First-principles data

[HSE06 on r²SCAN geometries] amorphous Ga-Zn oxide (Ga:Zn = 1:2), Zn atom (bonded to 4 O; 4.00 Å from the defect) at an O vacancy holding two H (charge 0; as two H on metals; the missing O was bonded to 1 Ga and 3 Zn; nearest metals Zn at 2.0 Å, Ga at 2.2 Å, Zn at 2.3 Å, Zn at 2.3 Å and Ga at 3.3 Å) (remark: such values missed their lab check; a learned potential made the glass): ⁶⁷Zn quadrupole coupling constant (C_Q) = -12.9 MHz
[r²SCAN+rVV10] fluorinated m-HfO2(-111) with 18.3 F/nm², top Hf atom (originally bonded to 6 F; already out on the surface, 6.3 Å from its lattice site) carrying 3 OCH3 (the surface has 3 F fewer), restructured surface, 1.31 nm² supercell (remark: includes a rearrangement of the surface; the surface has many rebuilt forms, and lower ones may exist; the surface is metastable, as it has a lower form): Bader charge of the Hf atom = 2.75 e, summed ligand Bader charge = -1.80 e, displacement of the Hf atom away from the surface = -1.30 angstrom, shortest Hf–surface bond length = 2.15 angstrom, remaining back-bond count of the Hf atom to the surface = 2
[PBEsol on HSE06 geometries] c-In2O3, (Ga_{In}–Mg_{In}) defect complex, charge 0, spin 1/2, on the In site with 6 O at a mean 2.18 Å and the In site with 6 O at a mean 2.19 Å, about C1 symmetry, nucleus: In with 6 O at 2.18 to 2.20 Å, 3.78 Å from the atom with the most spin (remark: a lower, rearranged state exists; the isotropic part lacks core polarization): indium-115 isotropic HFC constant = -36.5 MHz, ¹¹⁵In anisotropic HF coupling A_aniso (A∥ = A_iso + 2A_aniso) = -0.75 MHz
[r²SCAN-D4//ωB97X-D3(BJ)] product complex of the gas-phase ligand exchange Nb(N(CH3)2)5 + AlH(CH3)2 → NbH(N(CH3)2)4 + Al(N(CH3)2)(CH3)2, S = 0 (remark: not checked against measurements): enthalpy relative to the separated reactants at 298 K = -156.2 kJ/mol
[HSE06] α-Al2O3 in #167, (Hf_{Al}–Zr_{Al}) defect complex, charge +1, spin 1/2, about C3 symmetry, nucleus: O with 2 Al at 1.86 to 1.87 Å, 1 Hf at 2.13 Å and 1 Zr at 2.18 Å, 2.18 Å from the atom with the most spin, mean of 3 alike: p-orbital spin population in the atom's PAW sphere = 0.016 electrons
[DD-r²SCAN] polar orthorhombic HfO2 in #29, (C_{O}–N_{O}) defect complex, energetically preferred configuration in each charge state (remark: not checked against measurements): relaxation volume (charge state +1, electron reservoir at the VBM) = 4.8 Å^3, trace of the relaxation volume tensor for q = +1, EF at the CBM = 6.7 Å^3, ∂E^f/∂ε_biax, (001) plane, tensile ε > 0, q = +1, EF = VBM = -309 meV/%, first derivative of the defect formation energy with respect to tensile strain, [100] uniaxial stress, q = +1, Fermi level pinned at the top of the valence band = -143 meV/%
[RPBE//r²SCAN+rVV10] β-Si3N4(10-10) with surface group densities of 4.5 nm⁻² for NH2 and 4.5 nm⁻² for NH, etch step (*N)2SiF2 + HF(g) + HF(g) → (*N)SiF3 + *NH + HF(g) (HF breaking the Si-N back bond, with a second HF as the proton's relay; once the site has reacted with 1 HF), simulation box with 1.32 nm² in-plane area (remark: not checked against measurements): reaction energy from separated reactants to separated products = -0.65 eV, energy change on forming the adsorbed products from the separated reactants = -0.90 eV, energy required to desorb the volatile reaction product = 0.25 eV
[r2SCAN] wurtzite GaN, (Cd_{Ga}–Zn_{Ga}) defect complex, energetically preferred configuration in each charge state (remark: the pair may not be bound; not checked against measurements): relaxation volume (charge state -2, electron reservoir at the VBM) = 10.7 Å^3, trace of the relaxation volume tensor for q = -2, EF at the CBM = -0.7 Å^3, ∂E^f/∂ε_biax, (001) plane, tensile ε > 0, q = -2, EF = VBM = -152 meV/%, rate of change of the formation energy with uniaxial-stress tensile strain along [100], q = -2, Fermi energy at the valence band edge, lowest value over orientations = -52 meV/%, max. dE_f/dε over orientations (uniaxial stress ∥ [100], tensile ε > 0, q = -2, EF = E_VBM) = -49 meV/%
[r²SCAN+rVV10] ZnO with dual cation substitution by Na (4.17%) and Al (4.17%) in the layered-hexagonal (h-BN-type) phase, layers held planar, σ = 0, single SQS configuration, Zn44Na2Al2O48 (remark: not checked against measurements): a-axis lattice constant = 3.418 angstrom, lattice constant c = 4.423 angstrom
[r2SCAN] zinc blende SZn, Cl_{i} center, in the lowest-lying minimum on its diffusion path (remark: a rival form or path lies close; not checked against measurements): relaxation volume (charge state +1, electron reservoir at the VBM) = 30.2 Å^3, trace of the relaxation volume tensor for q = +1, EF at the CBM = 39.6 Å^3
[r²SCAN molecular dynamics] O-substituted TiN(100) (1.4 O per nm² on N sites), initially bare, recoil ejection of O from the surface, O atom 0.14 Å below the topmost atom, with 5 O-Ti bonds to the surface, recoil along the outward surface normal, 0.71 nm² cell, 0 K (remark: not checked against measurements): est. post-escape outward K.E. of O (recoil energy 8.929 eV) = 0.02 eV, est. post-escape outward K.E. of O (recoil energy 9.42 eV) = 0.59 eV, est. post-escape outward K.E. of O (recoil energy 11.47 eV) = 2.67 eV
[HSE06] monoclinic O2Zr in #14, (Mg_{Zr}–H_{i}) defect complex, charge 0, spin 1/2, about C1 symmetry, nucleus: O with 2 Zr at 2.08 to 2.12 Å and 1 O at 2.35 Å, with the most spin (remark: this charge is never the stable one): p-orbital spin population in the atom's PAW sphere = 0.596 electrons